Calculated properties

ZnTe in R3m, Cl atom occupying a Te lattice site, biaxial ε<sub>∥</sub> = +2% on (111), 25% Cl by optB88-vdW (remark: doubtful) -> net μ<sub>spin</sub> per cell 0.001 μB, maximum local spin moment 0.000 μB